Computed values

Calculations on ScGa₂AlO₆ [#187] with PBE yield a directional harmonic mean hole mass ⟨1/m_h*⟩⁻¹ of 0.703 m_0.
Calculations on CsLiAu2Cl6 [I-4m2] with r2SCAN yield a directional harmonic mean hole mass ⟨1/m_h*⟩⁻¹ of 0.198 m_0.
With revTPSS, we obtain for a two-dimensional crystal of Hf₄Se₃S₅ a calculated bandgap of 0.73 eV.
With PET-OMat-S (machine-learned potential), we obtain for KMnSb [#129] a bulk elastic modulus of 24 GPa.